DFT results

Compound & Space group & Theory & Remark & Theoretical energy gap [eV] & measured \\
\hline
FeO$_{8}$S$_{2}$ & R3 & r2SCAN+U & - & 0.25 & - \\
AsMn$_{2}$P & Pmmn & hybrid DFT (HSE06) & - & 0.00 & - \\
NaSCN & Pnma & hybrid DFT (HSE06) & - & 5.34 & - \\
ClHgLaO$_{2}$ & P2$_{1}$/m & hybrid DFT (HSE06) & - & 4.24 & - \\
CoInSn & F$\bar{4}$3m & hybrid DFT (HSE06) & - & 0.00 & - \\
RaCa2Y6O12 & P-6 & DFT (r2SCAN) & - & 3.78 & - \\
CaGa$_{2}$O$_{4}$ & Pbcm & hybrid DFT (HSE06) & - & 4.27 & - \\
ClCs$_{5}$F$_{4}$ & C2/m & r2SCAN+rVV10 & - & 5.83 & - \\
CoRbS$_{3}$Ta & P2$_{1}$/m & hybrid DFT (HSE06) & - & 0.12 & - \\
La3IrBiO & P2_1/m & r2SCAN+rVV10 & - & 0.00 & - \\
ZnNi2O4 & P1 & hybrid DFT (HSE06) & - & 1.21 & - \\
BaSrSi2 & Amm2 & DFT (r2SCAN) & - & 0.00 & - \\
Hg$_{2}$O$_{4}$Tc & I$\bar{4}$2m & r2SCAN+rVV10 & - & 0.00 & - \\
K$_{3}$NaO$_{6}$S$_{2}$ & P$\bar{3}$m1 & hybrid DFT (HSE06) & - & 6.19 & - \\
Bi$_{2}$IO$_{4}$Yb & P4/mmm & hybrid DFT (HSE06) & - & 2.22 & - \\
Tl2Mg2US6 & C2/m & hybrid DFT (HSE06) & - & 2.13 & - \\
SrNi2Bi2 & I4/mmm & DFT (r2SCAN) & - & 0.00 & - \\
Bi$_{2}$O$_{3}$ & P4$_{2}$/nmc & hybrid DFT (HSE06) & - & 2.39 & Bi2O3 (α, monoclinic, P21/c): band gap = 2.85 eV \\
InLiTe$_{4}$Zn$_{2}$ & I$\bar{4}$2m & r2SCAN+rVV10 & - & 1.84 & - \\
Ag$_{2}$Cs$_{2}$Se$_{4}$Th & C2/m & hybrid DFT (HSE06) & - & 1.93 & - \\
Bi$_{4}$Pd$_{2}$Rh & C2/m & DFT (r2SCAN) & - & 0.00 & - \\
La4Te3 & I-43d & hybrid DFT (HSE06) & - & 0.00 & - \\
Sb$_{5}$SnY$_{8}$ & I$\bar{4}$ & r2SCAN+rVV10 & - & 0.00 & - \\
C$_{15}$H$_{14}$N$_{2}$OS & P$\bar{1}$ & hybrid DFT (HSE06) & - & 3.60 & - \\
HoRb$_{3}$Sb$_{2}$Te$_{6}$ & C2/m & hybrid DFT (HSE06) & 4f levels left out & 1.85 & - \\
CeS$_{8}$Ti$_{4}$ & R$\bar{3}$m & hybrid DFT (HSE06) & - & 0.22 & - \\
BaO$_{6}$PuTm & P$\bar{3}$1c & hybrid DFT (HSE06) & 4f levels left out & 3.20 & - \\
CN$_{2}$Nd$_{2}$S$_{2}$ & C2/m & hybrid DFT (HSE06) & 4f levels left out & 3.76 & - \\
Y2Ti2O5Te2 & I4/mmm & hybrid DFT (HSE06) & - & 0.00 & - \\
Br$_{8}$Na$_{2}$Sr$_{3}$ & C2/m & hybrid DFT (HSE06) & - & 5.54 & - \\
As$_{5}$Co$_{5}$V$_{4}$ & I$\bar{4}$ & hybrid DFT (HSE06) & - & 1.65 & - \\
AsNbRu & F$\bar{4}$3m & hybrid DFT (HSE06) & - & 1.04 & - \\